First-principles data

Calculations on a (0001) thin film of Zn3Au3Ca (~10 Å thick, indexed on the ordered crystal's axes, outermost Ca replaced by Sr) with HSE06 yield a theoretical band gap of 0.00 eV. With HSE12s+SOC, we obtain for the (110) surface of InMgLi2 (space group Fm-3m, No. 225) (t_film = 14.1 Å) a theoretical band gap of 0.00 eV. Calculations on Au2NiLa2 (space group C2/m, No. 12) with AM05 yield a theoretical band gap of 0.00 eV. Calculations on InGaTe3 (space group Cc) with r2SCAN yield a theoretical band gap of 1.01 eV. With HISS, we obtain for a (11-20) film of Ni2Ga2Al (about 8 Å thick (on the ordered crystal's own axes), with Si for the outermost Al) a theoretical band gap of 0.00 eV. Calculations on a (100) thin film of Ru5Nb3Ti2 (slab thickness ca. 13 Å, Miller indices {211} in the underlying cubic lattice, Ni substitution at the outermost Ru positions) with HSE06 yield a theoretical band gap of 0.00 eV. Calculations on a 2D sheet of MnV2Br6 (space group C2/m, No. 12) (2 layers thick) with SOGGA (remark: not the ground state) yield a theoretical band gap of 0.27 eV. With EV93, we obtain for the (100) surface of CaAuZn3 (space group I4mm) (8.1 Å film) a theoretical band gap of 0.00 eV.